Calculated properties

a-Ga2O3, 72 Ga atoms, quenched structure 1, no defects by DFT (r2SCAN) (remark: not checked against measurements; a learned potential made the glass) → Ga 1s XPS binding energy shift from the all-Ga average (initial-state approximation, mean of the 33 sites coordinated to 4 O) 0.12 eV, Ga 1s XPS binding energy shift from the all-Ga average (initial-state approximation, mean of the 34 sites coordinated to 5 O) -0.06 eV, Ga 1s XPS binding energy shift from the all-Ga average (initial-state approximation, mean of the 5 sites coordinated to 6 O) -0.39 eV
the gas-phase dissociative electron attachment e⁻ + SnCl3(NEt2) → SnCl3⁻ + NEt2 by PBE0-D3(BJ)//ωB97X-D3(BJ) (remark: not checked against measurements) → 0 K thermochemical threshold energy -1.62 eV